Simulation summary

Compound	Space group	System	Theory	Remark	Result
NH2 on fluorinated anatase TiO2(001) (4.7 terminal F/nm²)	-	adsorbed as the whole molecule, 0.78 per square nanometre	ωB97M-V//r2SCAN+rVV10	not checked against measurements; the real surface's reconstruction is left out	adsorption energy (negative if bound) -1.02 eV
hydrogenated amorphous silicon carbonitride (SiCN:H) with 21% H (modelled as Si46N32C26H28)	-	reaction Si-N + H2 → Si-H + H-N of one molecule with one Si-N bond, at one 1.81 Å bond picked as typical, with the attacked Si bonded to 3 N and 1 C, and the leaving N to 3 Si at angles of 113° and 121° to the bond	r2SCAN+rVV10	barely checked against measurements; the glass is a bond-switching model; other bonds change too; this glass's gap and easiest reactions may be those of defects; probably about 0.2 eV too low, to judge by coupled cluster on molecules	transition-state energy (relative to the free gas and the empty glass) 2.47 eV; activation barrier (from the molecule's lowest state beside the bond) 1.90 eV
Si at the Σ11 (113)[1-10] symmetric tilt grain boundary in bcc W	-	one solute atom per 1.00 nm²	r²SCAN	not checked against measurements	free-surface segregation energy from a substitutional site in bulk W (negative if bound) (solute at its most stable site on either fracture surface) -2.81 eV
otherwise H-covered Si(001)-2×1 with rebonded SB steps	-	reaction Br* + H* → HBr(g) (recombinative desorption) at the two atoms of the upper terrace's last dimer (Si-Br and Si-H), 4.73 nm² cell	HSE06-D3(BJ)//r2SCAN+rVV10 with a ωB97M-V cluster correction	r2SCAN+rVV10 missed its lab check on barriers; a structure isn't fully relaxed; no saddle was found	activation barrier 3.13 eV
m-zirconium dioxide	-	Fe dopant on a Zr site, total magnetic moment 6 μB for q = +2 and 5 μB for q = +1	HSE06	from an extrapolated curve; such values missed their lab check	relaxation energy (charge +2, from the geometry of charge +1) 1.03 eV; Huang Rhys factor (charge +2, from the geometry of charge +1) 25
SiHCl3(ads) → SiHCl2(ads) + Cl(ads) on C54 TiSi2(111) (Si termination, CH3CH(CH3)O precoverage 4.4 nm⁻²)	-	slab area 1.36 × 10⁻¹⁴ cm² per cell	harmonic transition-state theory on r2SCAN+rVV10//rev-vdW-DF2	the same calculation in rev-vdW-DF2 missed its lab check on clean surfaces' barriers; the layer has a lower arrangement that the search missed; the surface itself rearranges; counts from the reactant's rearranged layer; the search may have missed a lower arrangement of the layer; the barrier may be too low, as DFT didn't follow the whole path; a lower path may have been missed	log10 of the reaction probability per collision from the gas (300 °C, if the layer doesn't block it) -16.9
fluorinated (-111) surface of monoclinic HfO2 with 18.3 F atoms per nm²	-	surface F atom (bonded to Hf; 0.5 Å below the adsorbate-free surface's top heavy atom) beside intact adsorbed HNMe2, surface concentration Γ = 0.76 nm⁻²	r2SCAN on r2SCAN+rVV10 geometries	the surface is metastable, as it has a lower form; a bond of the surface opens	Bader charge of F (ground state) -0.68 e; Bader charge of F (with the core hole, counting its charge) 0.04 e
IrO2 (iridium dioxide)	#136	vacancy-assisted vanadium migration, Ir-site substitutional–vacancy pair, vacancy also on the Ir site	optB86b-vdW on r2SCAN geometries	not checked against measurements	solute-vacancy binding energy (positive if they attract) 0.99 eV
wurtzite gallium(III) nitride	-	Co dopant on a Ga site, charge +1, spin 5/2, about C3v symmetry, nucleus: Ga with 4 N at 1.93 to 1.99 Å, 3.19 Å from the atom with the most spin, mean of 3 alike	HSE06	the isotropic part lacks core polarization	isotropic ⁶⁹Ga hyperfine coupling a -5.75 MHz; axial ⁶⁹Ga hyperfine coupling b (A∥ = a + 2b) 1.65 MHz
beta-Ga2O3	C2/m	Ag on Ga's site, charge -1, spin 1/2, on the Ga site with 6 O at a mean 2.00 Å, about C1 symmetry, nucleus: O with 3 Ga at 1.85 to 2.07 Å and 1 Ag at 2.14 Å, 2.14 Å from the atom with the most spin	HSE06	-	principal ¹⁷O hyperfine value (smallest in size) -33.8 MHz; principal ¹⁷O hyperfine value (middle in size) -33.9 MHz; principal ¹⁷O hyperfine value (largest in size) -98.5 MHz; core-polarization part of the isotropic ¹⁷O hyperfine coupling 17.9 MHz
tetragonal P42/nmc HfO2 with Y and Mo substituting 12.5% and 6.25% of the cations, respectively	-	zero stress, one Hf26Y4Mo2O64 special quasirandom structure (SQS)	r2SCAN+rVV10	the tetragonal cell is distorted, and is tetragonal only on average	effective coordination number of O 3.2; mean bond length of O 2.119 Å
Si0.5Ge0.5(100)-(2×1) at 1 ML H coverage (one H on each dimer atom)	-	band of the antisymmetric C-H stretch of CH2 bonded to C and N (one mode per cell) at the reacting site after the step Si-H* + Hf(NEtMe)4 → Si-Hf(NEtMe)3* + HNEtMe, computational cell 1.2 nm² in area	rev-vdW-DF2	one random arrangement of the alloy; the product may have lower forms	harmonic wavenumber 2866 cm-1